crystal, symmetry, system, theory, result, experiment
OTi6Tl2, #225, -, DFT-r2SCAN, calculated density 8.080 g/cm^3; average nearest-neighbour interatomic distance 2.352 Å; length of lattice vector a 8.365 Å; average distance from the Tl site to its 12 nearest neighbors 2.959 Å, -
MoP2, #36, uniaxial [100] strain of -1.5%, PET-OMAD-S (machine-learned potential), E_strain 1.999 meV per atom; uniaxial stress (tension positive) -2.952 GPa, -
SnS2, R-3m, +1% biaxial strain in the (10-10) plane, r²SCAN+D3(BJ), length of lattice vector a 3.659 Å; unit-cell parameter c 54.03 Å; calculated density 4.334 g/cm^3; average nearest-neighbour interatomic distance 2.562 Å; distance from tin to the closest atom in its first coordination shell 2.562 Å; longest Sn–neighbour distance in the first coordination sphere 2.579 Å, "unstrained SnS2 (P-3m1): density = 4.5 g/cm³ (288 to 298 K); unstrained SnS2 (rhombohedral R-3m): a = 3.64, c = 53 Å"
CrMnV2, #225, -, DFT-r2SCAN, C44 75.18 GPa; Poisson's ratio (Voigt–Reuss–Hill average) 0.314; longitudinal sound velocity vl (polycrystalline) 7.298 km/s; transverse sound velocity vt of the polycrystalline aggregate 3.800 km/s; θD from elastic constants 554.8 K, -
Ta3W, #71, +3.6% [100]/[010] shear strain, r²SCAN+rVV10+SOC, average DOS within approximately ±0.2 eV of the Fermi level 0.911 states/eV per atom; mean carrier speed at the Fermi energy 4.815 10⁵ m/s, -
Cd2Mg3S6Zn, #156, -, DFT-r2SCAN, calculated lowest direct bandgap 2.226 eV, -
Hg2Pb3S4Te, #160, -, DFT-HSE06, calculated lowest direct bandgap 0.960 eV, -
Ag6MnNi5, #71, constrained to the MnNi5Zn6 lattice, DFT-PBEsol, net magnetic moment μ 0.41 μ_B/atom, -
Li3O4Ta, #113, -, DFT-PBEsol, ΔE relative to the Pmn21 configuration 37.85 meV per atom, -
ordered Mg0.2Cd0.8S0.6Se0.4, #160, -, DFT-PBEsol, lowest zone-center optical phonon frequency (negative if imaginary) 26.13 cm-1, -
CrLi2NaO4, #121, at 10 GPa, SCAN, net magnetic moment μ 0.12 μ_B/atom, -
B2Fe3U, #191, -, CHGNet 0.3.0 (machine-learned potential), lowest zone-center optical phonon frequency (negative if imaginary) 57.79 cm-1, -
GeMnPt, #194, -, SevenNet-l3i5 (machine-learned potential), C44 15.63 GPa; Poisson's ratio (Voigt–Reuss–Hill average) 0.439; longitudinal sound velocity vl (polycrystalline) 3.286 km/s; transverse sound velocity vt of the polycrystalline aggregate 1.080 km/s; θD from elastic constants 147.5 K, -
cubic BaFeO3, Pm-3m, "+2.4% uniaxial strain along [001], other dimensions held", TPSS, average DOS within approximately ±0.2 eV of the Fermi level 0.234 states/eV per atom; spin polarization around the Fermi energy -10.65 %; largest atomic spin magnetic moment 2.998 Bohr magnetons, -
N2NbTi3, #74, -, optB88-vdW, average DOS within approximately ±0.4 eV of the Fermi level 0.534 states/eV per atom, -
SrRuTeO6, P-31c, -, DFT-HSE06, largest atomic spin magnetic moment 1.582 Bohr magnetons, -